{"formula": "monolayer of MoSe2", "case": "recoil ejection of Se from the surface, kick along the outward normal to the Se atom, which has 3 Se-Mo bonds to the surface and is outermost, 1.51 nm² cell at 0 K", "xc": "r²SCAN", "mean length of its Se-Mo bonds to the surface (before the kick) [Å]": 2.53, "Bader charge on the kicked Se atom before the kick [e]": -0.46, "mean Bader charge ⟨q_Mo⟩ of its bonding partners before the recoil [e]": 0.91}